Q: What does r2SCAN give for the (201) face of cubic mercury sulfide HgS2 [Pa-3, cubic] (remark: perhaps lowered by a distortion)?
A: The γ_surf is 0.20 J/m2.